Simulation summary

Q: What does DFT (r2SCAN) give for the (11-20) facet of ZrHfC2 in #187 (10.0 Å thick)?
A: The density of states within about 0.2 eV of the Fermi level is 0.364 states/eV per atom.

Q: What does DFT (r2SCAN) give for FeSc3Y3SbP in #6?
A: The density of states within about 0.4 eV of the Fermi level is 0.901 states/eV per atom and the energy of mixing from Y3Sc3FeSb2 and Y3Sc3FeP2 in the Amm2 structure is 8.877 meV/atom.

Q: What does vdW-DF-C09 give for the (11-20) facet of AlScN2 in #156 (8.3 Å thick)?
A: The ionization potential is 4.23 eV.

Q: What does LAK give for an ultrathin sheet of Sb2S2BrI?
A: The electron affinity is 3.50 eV.

Task: estimate the DFT-PBE result for a Ga-for-Sn substitution (GaSn) in Sn3SiGe4 in #215 (1 in every 12 substituted) (remark: doubtful).
Answer: density of states within about 0.4 eV of the Fermi level 0.133 states/eV per atom

Q: What does DFT-PBE give for the (100) facet of FeSbAs in #31 (4.5 Å thick) (remark: doubtful)?
A: The surface energy is 1.02 J/m².

Q: What does r2SCAN+SOC give for the (110) facet of Mo2WTa in #225 (6.7 Å thick) (remark: doubtful: it includes the strain energy of another functional's geometry)?
A: The surface energy is 3.26 J/m².

Q: What does DFT-PBEsol give for Cl substituting for S (site 1 of 2) in Zn4S2SeTe in Pmm2 (under -3% of biaxial strain in the (010) plane ({100} on the underlying tetragonal axes), 25% Cl)?
A: The calculated widest gap near the Fermi level is 0.408 eV and the calculated gap between filled and empty levels is 0.000 eV.

Task: estimate the DFT (LDA) result for an ultrathin sheet of Janus SnSSe (1L) (remark: doubtful).
Answer: ionization potential 6.55 eV

Task: estimate the AM05 result for NaAg3Ge2S6 in P1 (remark: doubtful: it includes the strain energy of another functional's geometry).
Answer: energy of mixing from Ag2GeS3 and Na2GeS3 in the Cmc21 structure 6.157 meV/atom

Task: estimate the MACE-MPA-0 (machine-learned potential) result for the (100) facet of Li3SbO4 in #139 (8.3 Å thick).
Answer: surface energy 0.47 J/m²

Q: What does DFT (r2SCAN) give for Al4P3As in #8?
A: The energy of formation is -0.71 eV per atom.

Task: estimate the MACE-MPA-0 (machine-learned potential) result for the (11-20) facet of GaCuS2 in #156 (7.6 Å thick).
Answer: surface energy 0.27 J/m²

Q: What does SevenNet-l3i5 (machine-learned potential) give for NbScSi4 in #38?
A: The energy of formation is -0.54 eV per atom.

Task: estimate the DFT-PBEsol result for Mg2LiNaF6 in #38.
Answer: mean electronic relative permittivity 2.011 and long-wavelength refractive index (mean over directions) 1.418

Q: What does rev-vdW-DF2 give for TlGeF3 in P21/m?
A: The hole mass (harmonic mean over directions) is 1.280 m_e.